{"formula": "unsupported (011) nanosheet comprising 8 cationic layers of orthorhombic Pca21-ZrO2", "case": "polar axis c, with 1 H2O taken up on each face and 1 × (H⁺ taken off on the positive face and H⁺ added on the negative face) per 38 Å² cell", "xc": "r2SCAN+rVV10", "remark": "not checked against measurements", "effective coordination number in cation layer 7 (counted from the polarization's positive face)": 6.7, "effective coordination number in cation layer 8 (counted from the polarization's positive face)": 5.8}
{"formula": "post-reaction complex in the gas-phase reaction of SiCl3(CH2CH2CH3) with Si(OH)(OSiH3)3 to give SiCl2(OH)(CH2CH2CH3) and SiCl(OSiH3)3", "case": "singlet; second reactant: a molecular model of a lone silanol; surface modeled: silica", "xc": "ωB97X-D3(BJ)", "Si-Cl distance (bond that the reaction forms) [Å]": 2.04, "Si-Cl Mayer bond order (bond that the reaction forms)": 1.15}
{"formula": "β-Si3N4", "sg": "P63/m, #176", "case": "Zr substituting for Si (Zr_Si), net spin 1 μB at charge -1 and 0 μB at charge -2", "xc": "HISS", "remark": "such barriers missed their lab check, and real ones can be far lower", "classical capture barrier from the configuration-coordinate curves (electron capture at charge -1) [eV]": 0.05, "Marcus capture barrier (electron capture at charge -1) [eV]": 0.07}
{"formula": "an O vacancy near the interface of orthorhombic Hf0.5Zr0.5O2(100) on amorphous SiO2", "case": "3.0 Å into the orthorhombic Hf0.5Zr0.5O2 from interface 1, total charge +1, reaction: H in the O vacancy → the vacancy + H on a nearby anion", "xc": "r2SCAN + harmonic transition-state theory", "remark": "one path at one site in one model; only H's modes are counted; no tunnelling; not checked against measurements", "kinetic isotope effect on the forward rate, hydrogen over deuterium (at 125 °C)": 0.6, "kinetic isotope effect on the forward rate, hydrogen over deuterium (at 400 °C)": 0.9, "kinetic isotope effect on the reverse rate, hydrogen over deuterium (at 125 °C)": 1.8, "kinetic isotope effect on the reverse rate, hydrogen over deuterium (at 400 °C)": 1.6}
{"formula": "cubic Si", "sg": "Fd-3m, #227", "case": "under a constant hydrostatic tension of 2 GPa, in tension along [100], other stresses relaxed, stress and strain counted from the hydrostatic state", "xc": "RPBE", "true tensile stress (at 15% tensile strain) [GPa]": 17.7, "true tensile stress (at 17.5% tensile strain) [GPa]": 19.9, "true tensile stress (at 20% tensile strain) [GPa]": 21.7, "true tensile stress (at 22.5% tensile strain) [GPa]": 22.9, "true tensile stress (at 25% tensile strain) [GPa]": 23.8, "true tensile stress (at 27.5% tensile strain) [GPa]": 24.2}
{"formula": "cubic C", "sg": "Fd-3m, #227", "case": "substitutional In atom (In_C), charge -1, no free-carrier scattering", "xc": "r2SCAN + T-matrix and Boltzmann transport", "remark": "this method missed its lab check on dopants that give free carriers", "lattice thermal conductivity at 300 K (1e17 defects/cm³) [W/(m K)]": 2310, "lattice thermal conductivity at 300 K (1e18 defects/cm³) [W/(m K)]": 2140, "lattice thermal conductivity at 300 K (1e19 defects/cm³) [W/(m K)]": 1440, "lattice thermal conductivity at 300 K (1e20 defects/cm³) [W/(m K)]": 459}
{"formula": "hydroxylated cubic bixbyite Y2O3(111) (3.1 bridging OH/nm²)", "case": "surface O atom (bonded to Y, and to Mo of the adsorbate; 1.0 Å above the adsorbate-free surface's top heavy atom) beside the adsorbed product of the step O-H* + MoO2Cl2 → O-MoO2Cl* + HCl, coverage 0.52 per nm²", "xc": "r2SCAN on r2SCAN+rVV10 geometries", "remark": "the product may have lower forms; less sure, as electrons probably drifted into a level that the hole pulls down", "Bader charge of O (with the core hole, counting its charge) [e]": -0.65}
{"formula": "reaction TaBr5* + SiCl3* → TaBr4* + SiBrCl3* on the Si-terminated TaSi2(10-12) surface", "xc": "r2SCAN+rVV10//rev-vdW-DF2", "remark": "this method puts whole depositions too far uphill", "reaction energy (each species adsorbed separately) [eV]": 0.28}
{"formula": "H3PO4 + SiH(OH)(SiH3)2 = P(O)(OH)2(OSiH(OH)(SiH3)) + SiH4 (aqueous, forward reaction)", "case": "undissociated molecules at 1 mol/L in pure water, no explicit solvent", "xc": "PBE0-D3(BJ)/SMD//B3LYP-D4", "remark": "checked against only a few measurements", "Gibbs energy of reaction at 25 °C [kJ/mol]": -83.9}
{"formula": "SiH3CH3 adsorbed on the Si-terminated NbSi2(10-12) surface", "xc": "rev-vdW-DF2", "zero-point energy change on adsorption [eV]": -0.01, "net Bader charge on the adsorbate [e]": -0.44, "work function change on adsorption (one adsorbate per 1.53 nm²) [eV]": -0.26, "highest harmonic wavenumber of the adsorbate [cm-1]": 3032}
{"formula": "Pt⁺ + H dissociation channel of isolated PtH⁺", "xc": "ωB97M-V//ωB97X-D3(BJ)", "remark": "not checked against measurements; includes a large, rough spin-orbit shift; spin-contaminated; the ion may have a lower form", "dissociation energy at 0 K [eV]": 2.78}
{"formula": "gas-phase dissociation GeCl2(NCMe) → GeCl2 + MeCN", "case": "NCMe: acetonitrile", "xc": "r2SCAN-D4//ωB97X-D3(BJ)", "remark": "not checked against measurements", "bond dissociation energy at 0 K [eV]": 0.49}